formula	case	functional	remark	result
amorphous HfO₂ surface bearing 6.7 OH groups per nm²	full inhibitor layer of (tert-butyl)(dimethylamino)dimethylsilane (bound by SiMe2(tBu)(NMe2) + H* → SiC6H15* + C2H7N), 1.19 nm² cell, 1.7 molecules per nm²	ωB97M-V//r²SCAN+rVV10	r2SCAN+rVV10 missed its lab check on layers' densities and losses; one patch of a glass that a learned potential made; this layer may not form	mean reaction energy per molecule -1.23 eV; reaction energy of putting back the most weakly held molecule -1.36 eV
amorphous InGaZnO₄ with a low mass density of 5.24 g cm⁻³	O atom (neighbours Zn at 2.07 Å (which has 4 O), Zn at 2.07 Å (4 O), In at 2.09 Å (4 O), In at 2.21 Å (5 O); 2.73 Å from the defect) at an O vacancy (charge +2; the missing O was bonded to 2 In, 1 Ga and 1 Zn; nearest metals Zn at 1.9 Å, Ga at 2.0 Å, In at 2.3 Å, In at 3.1 Å and In at 3.6 Å)	LAK on r²SCAN geometries	such values missed their lab check; a learned potential made the glass; includes a lasting rearrangement of the glass; the sign means little, as η is near 1	C_Q(¹⁷O) -2.27 MHz; quadrupole asymmetry parameter η 0.91
amorphous SiO₂ surface bearing 4.1 OH groups per nm²	reaction BuCCH → C6H10(HO)* (in which the surface's Si-O bond parts, with what it took from the surface in brackets; BuCCH = 1-hexyne), 1.45 nm² cell, gas at 10 Pa	transition-state theory on ωB97M-V//r²SCAN+rVV10	r2SCAN+rVV10 missed its lab check on sticking probabilities; one patch of a glass that a learned potential made; the slab has a lower form; with estimated vibrations	decadic logarithm of the rate coefficient in s⁻¹ for reaction out of the adsorbed state at 250 °C -11.8
surface reaction cyclo[C(CH₂CH₃)(O)CHCHCHCH](ads) → EtCp(ads) + O(ads) on Ru(101̄5)	-	optB88-vdW//rev-vdW-DF2	the same calculation in rev-vdW-DF2 missed its lab check	reaction barrier measured from the adsorbed reactant 0.14 eV
amorphous TiO₂ surface bearing 4.1 OH groups per nm²	3-hexyne adsorbed, 1.46 nm² cell	r²SCAN+rVV10	one patch of a glass that a learned potential made	d_min(C_molecule–H_surface) 2.14 angstrom; net charge of the adsorbed molecule by Bader charge analysis 0.05 e
hexagonal wurtzite Zn₀.₆₇Mg₀.₃₃O with 2.08% anion-site Se doping	stress-free, one quasi-random Zn32Mg16O47Se cell	LDA	not checked against measurements	squared thickness-mode coupling factor k_t² 12.5 %
clean Mo(110) surface	reaction MoOCl4 → MoOCl3* + Cl* at a full inhibitor layer of pyridine (bound by pyridine → C5H4N* + ½ H2; 4.6 per nm²), less one molecule per cell,, 1.54 nm² cell, gas at 10 Pa	transition-state theory on r²SCAN+rVV10	not checked against measurements; from a constrained structure, not a true saddle; the inhibitors move aside, over an unknown barrier; with estimated vibrations	log10 of the reverse rate constant in s⁻¹ at 400 °C 11.9; log10 of the reactive sticking coefficient at 400 °C 0.0
H2 adsorbed on bare Cu(111)	coverage 1.14 per nm², reacted: split into 2 × H (on Cu), 1 H-H bond opened	r²SCAN+rVV10	this method missed its lab check; other products may be lower	energy change on reactive adsorption of the gas-phase molecule (negative if exothermic) -0.35 eV